Pt₂Sr₄Zn₃ (C2/m, No. 12) was studied in r2SCAN, where its platinum 5d occupation number per atom equals 9.5, its centroid of the occupied Pt 5d PDOS (E_F = 0) equals -3.15 eV, its zinc 3d occupation number per atom equals 10 and its centroid of the occupied Zn 3d PDOS (E_F = 0) equals -7.33 eV.